Calculated properties

With harmonic transition-state theory on r2SCAN+rVV10//rev-vdW-DF2, we obtain for the reaction Rh(MeCp)(chd)* + O* → Rh(cyclo[C(CH2)CHCHCHCH])(chd)* + OH* on Rh(111) (chd: 1,3-cyclohexadiene) (remark: the same calculation in rev-vdW-DF2 missed its lab check on barriers; an adsorbate's ring lies on the surface, and has nearly left its metal; the slab's lower magnetic state isn't used) a log10 of the backward rate constant in s⁻¹ (300 °C, per site at unit coverages) of -14.6.

With harmonic transition-state theory on rev-vdW-DF2, we obtain for the reaction RuCp2* → Ru(Cp)* + (Cp)* on Ru(10-15) (remark: this method missed its lab check on barriers; an adsorbate's ring lies on the surface, and has nearly left its metal; DFT didn't follow the whole path) a log10 of the backward rate constant in s⁻¹ (300 °C, per site at unit coverages) of -3.1.

Calculations on the decomposition of surface-bound BH3 to surface-bound BH2 and H on Mo(321) with 10.8 coadsorbed F atoms per nm² (cell cross-section 1.11 nm^2) with harmonic transition-state theory on optB88-vdW//rev-vdW-DF2 (remark: the same calculation in rev-vdW-DF2 missed its lab check on clean surfaces' barriers) yield a log10 of the backward rate constant in s⁻¹ (300 °C, per site at unit coverages) of 11.2.